According to B3LYP-D4/C-PCM with no outer waters, [Ce(HPO4)(H2PO4)(H2O)4] dissolved in water (distorted pentagonal bipyramidal, doublet, ligand bound by 3 phosphoryl O, protonated at phosphoryl O ×3; ligand, in any protonation state: phosphate) has a harmonic wavenumber of the highest-frequency mode of 3836 cm^-1.